{"compound": "monoclinic HfO₂ (1̄11) surface after fluorination (18.3 × 10¹⁴ F atoms/cm²)", "system": "surface Hf atom (bonded to 3 O and 4 F, and to F of the adsorbate; 2.2 Å below the adsorbate-free surface's top heavy atom) beside intact adsorbed WF6, coverage 0.76 per nm²", "method": "r2SCAN ΔSCF on r2SCAN+rVV10 geometries", "remark": "its lab check passed, but had no case like this; the surface is metastable, as it has a lower form; a bond of the surface opens; less sure for a transition metal in a compound", "Hf 4f7/2 chemical shift referenced to the substrate's own Hf 4f7/2 line [eV]": 1.09, "initial-state component of the Hf 4f7/2 binding energy shift with respect to the substrate line [eV]": 0.82, "core-hole screening contribution to the Hf 4f7/2 BE shift relative to the substrate signal [eV]": 0.27}